Calculated properties

crystal; system; functional; remark; shortest bond from adsorbate P to surface La [Å]; largest change in P-H bond length on adsorption [Å]
PH3 adsorbed on fluorinated hexagonal La2O3(0001), with 15.0 F per nm²; coverage 0.83 per nm², intact; r²SCAN+rVV10; "one of several forms of this termination; the surface is metastable, as it has a lower form"; 3.24; -0.007